compound; symmetry; system; theory; remark; work function [eV]
ZnRu4Hf5(110) slab; P4/mmm; film 9.1 angstroms in thickness; r2SCAN+SOC; -; 4.41
InY3S(100) slab; Cmcm; film 7.8 angstroms in thickness; r2SCAN; -; 2.97
CuPdSr2As4(010) slab; Amm2; film 11.0 angstroms in thickness; PBEsol; -; 3.73
Cu2PuSi2(100) slab; I4/mmm; film 3.9 angstroms in thickness; LDA; not the ground state; 4.29